compound  case  functional  remark  Bader charge of the reacting Cu atom at the transition state [e]  Bader charge of the reacting C atom at the transition state [e]  Bader charge of the reacting H atom at the transition state [e]
bare Cu(111)  reaction HfCp(NMe2)3 → C11H22HfN3* + H* (by C-H scission; HfCp(NMe2)3 = (cyclopentadienyl)tris(dimethylamido)hafnium) at a full inhibitor layer of iodoethane (bound by EtI → C2H5* + I*; 2.7 per nm²), 1.48 nm² cell  r²SCAN+rVV10  an unconfirmed saddle; the inhibitors move aside, over an unknown barrier  0.07  0.56  -0.24